Compound & Symmetry & Case & Method & Remark & Electron band mass [mₑ] & experiment \\
\hline
MgCd5S6 & P31m & +2% uniaxial strain along [0001] & PBEsol & - & 0.15 & - \\
orthorhombic ordered Ge$_{0.4}$Si$_{0.6}$ & #44 & under uniaxial strain of +1% in the [001] direction & PBEsol & doubtful & 0.26 & - \\
trigonal ordered Cd$_{0.25}$Zn$_{0.75}$S$_{0.5}$Se$_{0.5}$ & #156 & - & GLLB-SC & - & 0.14 & - \\
B-Nb$_{2}$O$_{5}$ & - & - & mBJ & - & 1.35 & Nb2O5 (α): electron mass = 4 m_e (oxygen-deficient, n-type, Seebeck effect) \\
rhombohedral SnSi$_{5}$C$_{6}$ & #146 & - & PBEsol & - & 0.38 & - \\
tetragonal ordered K$_{0.5}$Cs$_{0.5}$Cl$_{0.5}$I$_{0.5}$ & #123 & P = 0.5 GPa & WC & - & 0.40 & - \\
Ba2BiTaS6 & R-3 & - & PBE & - & 0.21 & - \\
Ba2In2O5 & Ima2 & - & PBEsol & - & 0.25 & - \\